compound; space group; theory; remark; result
WMoSe3Te; P3m1, trigonal; LDA; without LO-TO splitting; top zone-centre optical mode 344 1/cm
TiGeO4; F-43m, cubic; PBEsol; doubtful; reciprocal of the direction-averaged inverse hole effective mass 2.266 m₀